First-principles data

[PET-OMat-S (machine-learned potential)] monoclinic CdAl4SbAs3Se in No. 6, under biaxial strain of +2.25% in the (100) plane, other dimensions fixed: strain energy = 11.03 meV atom⁻¹, mean biaxial stress (tension positive) = 2.896 GPa
[DFT (LDA)] cubic CuNb in No. 221 (remark: without LO-TO splitting): maximum zone-center phonon frequency (no LO-TO splitting) = 173 1/cm